Computed values

Compound & Space group & System & Functional & Remark & Result \\
\hline
Y$_{2}$SiMoO$_{8}$ & No. 82 & biaxial ε$_{∥}$ = +1.2%, (001) plane & hybrid DFT (HSE06) & - & calculated E$_{g}$ (direct) 3.840 eV \\
AlTiTa & No. 129 & - & PBEsol+DMFT & - & largest paramagnetic-state d-shell local moment at long times 0.203 μB; largest equal-time local magnetic moment of any d shell 1.629 μB; ratio of the quasiparticle effective mass to the band mass 1.127 \\
TlVF6 & R-3m & on the lattice of TlTaF6 & hybrid DFT (HSE06) & - & mean nearest-neighbour distance 1.944 Å; mean V-site bond distance (CN = 6) 1.772 Å \\
Al$_{2}$B$_{4}$N$_{5}$Sb & No. 146 & - & DFT (r2SCAN) & - & stiffness matrix element C13 75.66 GPa; stiffness matrix element C33 236.7 GPa; stiffness matrix element C44 64.97 GPa; ν$_{VRH}$ 0.256; aggregate compressional wave velocity V$_{P}$ 8.773 km/s; transverse wave speed c$_{T}$ in a polycrystalline solid 5.023 km/s \\
GaAl$_{2}$SbAs$_{2}$ & No. 44 & - & DFT (r2SCAN) & - & G$_{H}$ 41.29 GPa; Young's modulus E in the Hill approximation 103.0 GPa; ν$_{VRH}$ 0.247; empirically predicted hardness H$_{V}$ 6.235 GPa; aggregate compressional wave velocity V$_{P}$ 5.280 km/s \\
Hf$_{2}$VAu & No. 123 & - & mBEEF & - & mean atomic volume 18 Å3/atom \\
CoPdAu$_{2}$In & No. 156 & - & hybrid DFT (HSE06) & not the ground state & lowest Γ-point phonon frequency excluding acoustic modes (imaginary reported as negative) 80.97 cm⁻¹ \\
ZnGeO$_{3}$ & No. 38 & ε_[010] = +0.8%, uniaxial & r2SCAN+D3(BJ)-ATM & - & mean atomic volume 14 Å3/atom \\